| crystal | symmetry | system | theory | result |
|---|---|---|---|---|
| BiLaCa₂O₆(112̄0) | R3̄ | 12.0 Å film | HSE06 hybrid DFT | calculated VBM–CBM gap 3.30 eV |
| InIr₄Ca₂Ge₃ | P4̄m2 | - | revTPSS | DOS within ~0.4 eV of E_F 0.420 states/eV per atom |
| TaZr₃Si₄C₈ | P1 | - | DFT (PBEsol) | DOS within ~0.4 eV of E_F 0.194 states/eV per atom; ΔE_mix vs. Cm TaSiC₂ and Cm ZrSiC₂ -10.18 meV per atom |
| BiNiSe(001) | P2₁3 | 9.2 Å film | r2SCAN+rVV10 | work function φ 4.39 eV |